DFT results

Compound  Symmetry  System  Method  Result
tetragonal Ag₂GaAlTe₄  I4̄  -  Boltzmann equation in the hybrid HSE06  anisotropy factor κ_lat(max)/κ_lat(min) at T = 300 K from the BTE with the HSE06 hybrid functional 1.04; lowest directional lattice thermal conductivity at 300 K from the Boltzmann transport equation with HSE06 1.95 W m⁻¹ K⁻¹; mean frequency-normalised phonon linewidth at 300 K from HSE06 Boltzmann transport 2.36 %; Tr(κ_ph)/3 at 300 K at the HSE06 level 2 W m⁻¹ K⁻¹
orthorhombic MgNiGa₄  Cmcm  -  r²SCAN  average volume per atom 16 Å^3/atom
hexagonal GaTi₃N₂  P6₃/mmc  -  r²SCAN  absolute ratio of negative- to positive-Grüneisen mode contributions to thermal expansion at 300 K, calculated with r²SCAN 0.00 %; fully quasi-harmonic mean linear thermal expansivity at T = 300 K computed with r2SCAN 8.3 ×10⁻⁶ K⁻¹
CdTe  -  -  r2SCAN+rVV10  dn_avg/dP -8.49 10⁻³ per GPa; maximum stress-optic coefficient 52 per TPa; largest longitudinal-mode acousto-optic figure of merit 23.77 10⁻¹⁵ s³/kg; Brillouin figure (n⁷p²/ρv)_max 7.9 10⁻⁹ m² s/kg
Ti2GeSi3  Amm2  spin-orbit: if heavy  r²SCAN  r2SCAN resistivity of a square wire of width 8 nm at 300 K, including any spin-orbit correction 33.6 μΩ cm
Sc3PbS  Cmcm  -  the Boltzmann equation for a metal (r2SCAN, scaled by Ziman's formula, with PBEsol's spin-orbit correction)  Ziman resistivity ρ_e-ph at T = 77 K (r²SCAN plus SOC correction, if any) 16.29 μΩ cm
tetragonal In₂AlSb₃(116)  I4̄m2  -  r²SCAN  surface formation energy 0.5 J/m2
monoclinic ordered Tl₃Te₁.₅S₀.₅(111̄)  C2/m  -  r2SCAN+rVV10  surface formation energy 0.3 J/m2